DFT results

## Sc2Pt/ZnS(001) metal-semiconductor junction
r²SCAN results
interfacial energy: -0.84 J/m2